According to HSE06-D3(BJ)//r2SCAN+rVV10, the ligand transfer F* + TiCl4 → Cl* + TiFCl3, which hands Cl to a top Zr atom (originally bonded to 5 F and 3 O; already with 2 Cl in place of as many F) on F-terminated m-ZrO2(-111) (18.0 F nm⁻²) (1.33 nm² cell) (remark: not checked against measurements; other bonds change too; the ligand ends on another atom; the starting surface has a lower form; the surface is metastable, as it has a lower form) has a net reaction energy including product desorption, relative to the separated reactants of 0.15 eV.
At the DD-r2SCAN level, C at the Si position (C_Si) in beta-Si3N4 (net spin 0 μB at charge 0 and 1 μB at charge -1) (remark: one charge is never the lowest (negative U); such values missed their lab check) shows a FWHM at 0 K of the luminescence from hole capture by a centre of charge -1 of 0.48 eV.
According to LAK on r2SCAN geometries, an O atom (bonded to 3 Ga; 2.60 Å from the defect) at an O vacancy with one H 3.0 Å away (charge -1; as H on metal; the missing O was bonded to 2 Ga and 2 Zn; the metals nearest to the vacant site are Ga at 1.1 Å, Ga at 1.7 Å, Zn at 2.5 Å, Ga at 3.2 Å and Zn at 3.4 Å) in a-Ga-Zn-O (cation ratio Ga:Zn = 2:1) (remark: such values missed their lab check; a learned potential made the glass; metals trap two of the electrons; includes a lasting rearrangement of the glass) has a ¹⁷O C_Q of 4.93 MHz.
At the r2SCAN level, interstitial C (C_i) diffusion in ZrB2 (space group No. 191) (on the way C takes a site of B and pushes that atom out, at the highest saddle for diffusion within the (001) plane, C next to 2 B, host B displaced off the lattice sites) (remark: rough, from a coarse k-mesh) shows a relaxation volume of 11.3 Å3.
At the PW6B95-D3(BJ)//ωB97X-D3(BJ) level, the gas-phase protolysis Zn(C2H5)2 + (CH3)3CNH2 → Zn((CH3)3CNH)(C2H5) + C2H6 shows a ΔH_rxn at 298 K of -52.6 kJ mol⁻¹.
At the HSE06-D3(BJ)//r2SCAN+rVV10 level, the reaction O-H* + O-AlMe2* → (O)2AlMe* + CH4 (later ligand exchange; following O-H* + AlMe3 → O-AlMe2* + CH4; the grafted Al is bonded to one O and one OH of the surface) on α-cristobalite SiO2(101) with 4.9 single silanols per nm² (1.63 nm² cell) shows a position of the reacted slab's lowest empty electronic state relative to E_vac after release of any product gas of -1.35 eV.
According to r2SCAN, a Zn atom (bonded to 4 O and 1 H; to 4 O without the defect; 1.79 Å from the defect) at interstitial H (charge -1; as H on metal; nearest metals Zn at 1.6 Å, Zn at 1.8 Å, Zn at 2.5 Å, In at 2.9 Å and Zn at 3.3 Å) in a-In-Zn-O (cation ratio In:Zn = 1:2) (remark: not checked against measurements; a learned potential made the glass; usually not the lowest form at this charge; without the cell's charged background, about 0.2 eV higher per unit of positive charge; with the core hole its sign may differ) has an initial-state chemical shift of the Zn 1s binding energy from its mean in the defect-free film of 0.01 eV and an initial-state Zn 1s core-level binding energy shift relative to the same atom in the defect-free structure of -0.03 eV.
According to r2SCAN, mode I cleavage on (211) in ScN (space group No. 225) (cut between atomic planes 0.92 Å apart, with Sc and N outermost on both sides) (remark: on a k-mesh that may miss the band edges) has a calculated Eg with the two halves rigidly pulled apart by 1.05 Å of 0.01 eV, a calculated Eg with the two halves rigidly pulled apart by 1.4 Å of 0.10 eV, a calculated Eg with the two halves rigidly pulled apart by 1.9 Å of 0.00 eV, a calculated Eg with the two halves rigidly pulled apart by 2.6 Å of 0.00 eV and a calculated Eg with the two halves rigidly pulled apart by 3.6 Å of 0.00 eV.
At the DD-RSH-CAM level, Li on Ti's site in tetragonal PbTiO3 (space group P4mm) (remark: a charge may not be stable) shows an emission FWHM at 300 K for electron capture in charge state -2 of 0.65 eV.
According to PBEsol on r2SCAN geometries, Re dissolved in Ni2Si (space group No. 62) (rich limits set by the pure elements or spontaneous vacancies, ignoring other compounds) (remark: the same calculation in r2SCAN missed its lab check) has an equilibrium activation energy Q for diffusion via Ni vacancies in the Ni-rich limit, measured from its lowest-energy site of 2.91 eV and an equilibrium activation energy for diffusion by the Ni vacancy mechanism, relative to its most stable site (Si-rich limit) of 1.97 eV.
According to HSE06, near-interfacial V_O defect with one Se atom added, a-SiO2 on a-InGaZnO4 (1.3 Å into the amorphous InGaZnO4 from interface 1) (remark: one site in one model) has a net magnetic moment (spin only) in charge state +4 of 0.00 μ_B, a d(Se–O), shortest bond of the Se atom, q = +4 of 1.783 Å and a partial charge of the selenium atom from intrinsic atomic orbitals, charge state +4 of 0.88 e.
At the r2SCAN + one-dimensional multiphonon theory with HSE06 coupling level, an oxygen–zirconium divacancy (V_O–V_Zr) in ZrHfO4 (space group No. 7) (on the O site with 1 Hf + 2 Zr neighbours at a mean 2.11 Å, net spin 0 μB at charge -2 and 1 μB at charge -3) (remark: such values missed their lab check badly, and real capture can be far faster) shows a direct nonradiative multiphonon electron capture cross section at T = 300 K, initial charge state -2 of 2.8e-20 cm².
According to HSE06, silicon dangling bond with two Si neighbors and one O neighbor, near the interface between Si(001) and HfSiO4 (0.7 Å into the Si from interface 1, the upper (001) face of Si against HfSiO4, total charge 0, reaction: among the atoms of Si• + HCl, a step that breaks O-Hf and O-H and forms Si-H and Si-Cl) (remark: one path at one site in one model; a more direct path may be much lower; not checked against measurements) has a ΔETS vs. DB⁰ + HCl(g) of 1.31 eV.
According to r2SCAN, Zn at the (21-31) TB in hcp Ru (one solute atom per 0.93 nm²) (remark: this method missed its lab check) has a segregation energy at the preferred site with respect to the substitutional position in bulk Ru (negative = exothermic) of -0.63 eV.
At the HSE06 level, a Ga dangling bond (backed by three N) with Si in place of the Ga near the interface of SiO2 on GaN(1-100) (0.6 Å into the GaN from interface 1) (remark: one site in one model; a hybrid's energy for a metal is a doubtful reference; not checked against measurements) shows a passivation reaction energy (negative if exothermic) exchanging atoms with Si and α-Ga (Fermi level at mid-gap of GaN) of -0.03 eV.
According to ωB97M-V/SMD//B3LYP-D4, the aqueous cleavage of the Si-O bond of Si(OH)2-O in the ring Si(OH)2O(SiH2O)2 (a cluster model of strained SiO2) by OH⁻ with N(CH3)4⁺ (3 further explicit waters, etchant at 1 mol/L, its parts already together, associative path) (remark: this method missed its lab check) has a gas-phase electronic contribution to the activation free energy at 25 °C of 9.5 kJ mol⁻¹, an implicit solvation contribution to the free energy barrier at 25 °C of 46.9 kJ mol⁻¹, a zero-point component ΔE_ZPE of the Gibbs activation energy at 25 °C of -5.8 kJ mol⁻¹, a thermal correction to ΔH‡ at 25 °C (ZPE not included) of -3.6 kJ mol⁻¹ and a ΔG‡ − ΔH‡ at 25 °C (entropic term, −TΔS‡) of 8.9 kJ mol⁻¹.
At the HISS level, tantalum substituting for aluminum near the interface of amorphous Al2O3 on amorphous InGaZnO4 (0.4 Å into the amorphous Al2O3 from interface 2, at a site bonded to 4 O) (remark: one site in one model; shallow levels aren't counted; includes a wider rearrangement of the stack) shows a thermodynamically stable charge state for all Fermi levels in the gap of amorphous InGaZnO4 of 2 e.
At the r2SCAN level, the V_O–Ar complex in RuO2 (space group No. 136) (Ar next to 3 Ru and 9 O, including the vacancy's formation, Ar taken from Ar gas, removed O referred to the pure element) (remark: not checked against measurements; run without spin, though r2SCAN would give the crystal moments) shows an energy of solution ΔE_sol (ZPE not included) of 7.01 eV and a zero-point-corrected energy of solution ΔE_sol of 7.06 eV.
At the r2SCAN level, an O atom (bonded to 3 Ga; 2.80 Å from the defect) at interstitial H (charge -1; as a hydroxyl; nearest metals Ga at 2.4 Å, Ga at 2.4 Å, Ga at 2.5 Å, Ga at 3.0 Å and Ga at 3.2 Å) in non-crystalline Ga2O3 (remark: not checked against measurements; a learned potential made the glass; metals trap two of the electrons; without the cell's charged background, about 0.2 eV higher per unit of positive charge; with the core hole its sign may differ) shows an initial-state chemical shift of the O 1s binding energy from its mean in the defect-free film of 0.07 eV and an initial-state O 1s core-level binding energy shift relative to the same atom in the defect-free structure of -0.07 eV.
At the r2SCAN+rVV10 on rescaled rev-vdW-DF2 geometries level, a single Ir_Si defect 3.2 Å beneath the Si-terminated Mo3Si(110) surface (remark: the same calculation in rev-vdW-DF2 missed its lab check on pure metals) shows an energy to replace one silicon atom with iridium using the elemental solids as reservoirs of 1.14 eV.
At the LAK on r2SCAN geometries level, AlAs:Mg (F-43m, N_Mg = 3.4×10²⁰ cm⁻³, 1.56% of Al sites) (periodic array of neutral dopants, at the undoped r2SCAN lattice, no spin-orbit coupling) (remark: the same calculation in HSE06 missed its lab check) shows a hole optical effective mass of 0.621 mₑ and an unscreened free-carrier plasma energy of 0.870 eV.
At the HISS level, V_O near the HfO2/GaN(0001) interface (3.5 Å into the amorphous HfO2 from interface 2, the N face, (000-1), of GaN against HfO2, at a site bonded to 4 Hf) (remark: one site in one model; one charge is only metastable; includes a wider rearrangement of the stack; a nearby site is lower; a lower state of another sort isn't counted; not converged with the cell's size; a lower structure may be missing; the same calculation in HSE06 missed its lab check) shows an ε(+2/+1) − E_VBM, GaN of 5.42 eV.
According to HISS, Ni at the B position (Ni_B) in c-BAs (net spin 3 μB at charge 0 and 2 μB at charge -1) (remark: such barriers missed their lab check, and real ones can be far lower) has a Marcus barrier height for hole trapping at the defect with charge -1 of 0.28 eV.
At the DD-r2SCAN + one-dimensional multiphonon theory with HSE06 coupling level, a Ca–vacancy defect pair (Ca_Al–V_N) in AlN (net spin 0 μB at charge +2 and 1 μB at charge +1) (remark: such values missed their lab check badly, and real capture can be far faster) shows a hole capture cross-section σp at 300 K via direct multiphonon emission, defect charge q = +1 before capture of 2.1e-20 cm².
According to optB86b-vdW on r2SCAN geometries, Rh diffusion by exchange with a vacancy in Ti3SiC2 (space group No. 194) (on Si's site, paired with a vacancy of Si) (remark: not checked against measurements; a lower path may be missing; activation energies built on it missed their lab check) has a migration energy in the (001) plane of 0.75 eV and a highest saddle-point energy for solute jumps, relative to the most stable solute–vacancy pair of 0.17 eV.
According to DD-r2SCAN, a vacancy of W in 2H-WSe2 (space group P63/mmc) (net spin 2 μB at charge 0 and 3 μB at charge -1, in a metastable form at charge 0) (remark: the spin is unsure; such values missed their lab check) has a FWHM at 0 K of the luminescence from hole capture by a centre of charge -1 of 0.06 eV.
According to r2SCAN with HSE06 band edges + a polaron self-interaction correction, Ag at the Ga position (Ag_Ga) in AlGa3P4 (space group No. 215) (an ordered alloy) (remark: less sure for a partly filled d or f shell; may be too deep; a charge may not be stable) has a (2−/−) charge transition level above the VBM of 1.15 eV and a (2−/−) charge transition level below the CBM of 1.14 eV.
According to r2SCAN, migration of C atoms along the symmetric Σ7 [-111] tilt grain boundary on the (321) plane in fcc Ir (remark: this method missed its lab check) has a diffusion barrier of interstitial C along [-111] of 0.69 eV and a diffusion barrier of interstitial C along [1-45] of 1.12 eV.
At the r2SCAN level, an O atom (bonded to 1 In and 2 Ga; 2.58 Å from the defect) at an O vacancy (charge 0; the missing O was bonded to 1 In, 1 Ga and 2 Zn; nearest metals Ga at 1.6 Å, In at 1.6 Å, Zn at 2.7 Å, Zn at 2.9 Å and Ga at 3.1 Å) in amorphous mixed oxide of indium, gallium and zinc in the atomic proportions 1:1:2 (remark: such values missed their lab check; a learned potential made the glass) shows a ¹⁷O C_Q of 6.15 MHz and a quadrupolar asymmetry parameter ηQ of 0.35.
At the r2SCAN level, a Zn atom (bonded to 4 O; 3.86 Å from the defect) at an O vacancy holding two H (charge 0; as two H on metals; the missing O was bonded to 2 In, 1 Ga and 1 Zn; nearest metals Zn at 2.1 Å, Ga at 2.1 Å, In at 2.2 Å, In at 2.3 Å and In at 3.4 Å) in amorphous mixed oxide of indium, gallium and zinc in the atomic proportions 5:1:3 (remark: such values missed their lab check; a learned potential made the glass) shows an electric quadrupole interaction constant C_Q(⁶⁷Zn) of -23.6 MHz and a quadrupolar asymmetry parameter ηQ of 0.68.
At the rev-vdW-DF2//r2SCAN+rVV10 level, the reaction CH3(g) + H* → CH4(g) (abstraction by a radical) at a surface Ge atom on Ge(111)-H surface (1.25 nm² cell) (remark: not checked against measurements) shows an adsorption energy before reaction (negative if bound) of -0.12 eV and an overall reaction energy, from separated reactants to separated products of -1.73 eV.
According to G0W0@ωB97X-D3(BJ)//ωB97X-D3(BJ), gaseous FeBr2(CO)2 (name: dibromodicarbonyliron) (remark: not checked against measurements) has a vertical ionization energy from occupied level 19 (counted from the HOMO, degenerate levels as one) of 18.1 eV, a vertical ionization energy from occupied level 20 (counted from the HOMO, degenerate levels as one) of 20.9 eV, a vertical ionization energy from occupied level 21 (counted from the HOMO, degenerate levels as one) of 23.2 eV and a vertical ionization energy from occupied level 22 (counted from the HOMO, degenerate levels as one) of 37.2 eV.